Calculated properties

According to rev-vdW-DF2, CH2CHCCH2 adsorbed on Rh(211) already carrying 5.6 O adatoms per square nanometre (1.07 nm² cell) (remark: the layer rearranges into a higher form than its reference, and a lower one may exist; the search may have missed a lower arrangement of the layer) has a minimum adsorbate–surface C–Rh distance of 2.07 Å, an internal C-H bond length of the adsorbate of 1.10 Å and a longest C-C bond length in the adsorbate of 1.47 Å.